Simulation summary

1. Y4ZnAl3 in P4/mmm, tetragonal: hybrid DFT (HSE06) density of states within about 0.2 eV of the Fermi energy 0.349 states/eV per atom
2. ScBiO4 in Cmmm, orthorhombic, Cd at the Sc position (CdSc), 1 of 4 replaced: DFT (PBEsol) substitution energy 8.23 eV